r2SCAN+rVV10 predicts that initially bare VN(100), after replacing 3.0 N per nm² by 3 Cl each (surface area of 0.67 nm² per cell) (remark: a rebuilt layer, which a real surface needn't reach; its electronic state is in doubt) has a work function of 5.30 eV and a change in work function from the unmodified surface of 1.66 eV.
ωB97X-D3(BJ) predicts that the transition state of the gas-phase protolysis Ga(CH3)2(OH) + H2O → Ga(CH3)(OH)2 + CH4 (singlet path) has a Ga-C distance (breaking bond) of 2.19 Å, a Ga-C Mayer bond order (breaking bond) of 0.57, a H-O distance (breaking bond) of 1.24 Å, a H-O Mayer bond order (breaking bond) of 0.44, a Ga-O distance (forming bond) of 1.97 Å and a Ga-O Mayer bond order (forming bond) of 0.62.